Calculated properties

a free-standing (101) film of 8 cation layers cut from polar orthorhombic (Pca21) ZrO2, polar axis c, with 1 H2O taken up on each face per 37 Å² cell by r2SCAN+rVV10 (remark: not checked against measurements; it may have no barrier to the lower form; only metastable) => average bond length d_avg of O coordinated to 2 metal atoms at the surface with positive polarization charge 2.05 Å, ⟨q_Bader⟩ of O_2c at the positive polar surface -1.28 e, average bond length d_avg of O coordinated to 3 metal atoms at the surface with positive polarization charge 2.10 Å, ⟨q_Bader⟩ of O_3c at the positive polar surface -1.30 e, average cation–OH bond length for 1-fold coordinated OH on the positive polar surface 1.96 Å, average Bader charge of OH coordinated to 1 cation on the positively polarized surface -0.65 e
free-standing (100) slab of monoclinic (P21/c) HfO₂ with 6 cation layers, at -1.5% biaxial strain, bare by r2SCAN+rVV10 (remark: not checked against measurements) => mean surface M–(μ_2-O) bond distance 1.97 Å, average q_Bader of surface O bound to 2 cations -1.22 e, mean surface M–(μ_4-O) bond distance 2.21 Å, average q_Bader of surface O bound to 4 cations -1.37 e
substrate-free Hf₀.₅Zr₀.₅O₂ film 3 cation layers thick, cut parallel to the (101) plane of the non-polar Pbcn crystal, indexed on a 4.9 × 5.7 × 5.2 Å cell, Hf and Zr in alternate planes, bare by r2SCAN+rVV10 (remark: not checked against measurements; the film left that phase as it relaxed, and what it became depends on the search) => average bond length d_avg of O coordinated to 2 metal atoms at the surface with lower E_vac 1.98 Å, average QTAIM atomic charge of O coordinated to 2 cations at the surface with the lower vacuum level -1.26 e